{"formula": "α-cristobalite SiO2(101) with a single-silanol density of 4.9 nm⁻²", "case": "band of the bend of OH bonded to Hf and Si (the higher in wavenumber of 2 such; one mode per cell) at the reacting site after the step B-O-H* + Hf(NMe2)4 → B-O-Hf(NMe2)3* + HNMe2 (earlier: BCl3 binds at O-H and loses Cl as HCl, then H2O replaces the grafted group's Cl with OH, releasing HCl (twice)), 1.6 nm² cell", "xc": "rev-vdW-DF2", "remark": "such values missed their lab check in r2SCAN+rVV10; the product may have lower forms", "harmonic normal-mode frequency [cm⁻¹]": 911}